When gaseous Co(CO)2(NO)(thf)⁻ (doublet, in loosely held pieces, anion of: dicarbonyl(nitrosyl)(tetrahydrofuran)cobalt) is calculated with ωB97X-D3(BJ), the q_Hirshfeld(Co) is -0.11 e and the Hirshfeld spin population on the Co atom is -0.77. We ran ωB97X-D3(BJ) on gaseous Co(CO)2(NO)(py)⁺ (doublet, cation of: dicarbonyl(nitrosyl)(pyridine)cobalt) and found that its q_Hirshfeld(Co) is 0.19 e, its minimum Hirshfeld charge on a single CO ligand is 0.16 e, its most positive carbonyl ligand charge (Hirshfeld) is 0.17 e, its Hirshfeld partial charge on the nitrosyl group is 0.12 e, its Hirshfeld fragment charge, pyridine is 0.37 e and its Hirshfeld spin population on the Co atom is 1.76.